DFT results

With GGA-PBEsol, we obtain for the band of the rock of CH3 bonded to C (the 4th highest in wavenumber of 5 such; one mode per cell) at the reacting site after the step O-SiMe3* + [AlMe2(OiPr)]2 → O-Al2Me3(OiPr)2* + SiMe4 (earlier: SiMe3(NMe2) binds at O-H and loses NMe2 as HNMe2) on SiO2(101) (α-cristobalite, 4.9 single silanols/nm²) (1.6 nm² per periodic cell) (remark: not checked against measurements; the product may have lower forms; rough, from few k-points) an infrared intensity (per cell, summed over both in-plane directions) of 12 km/mol.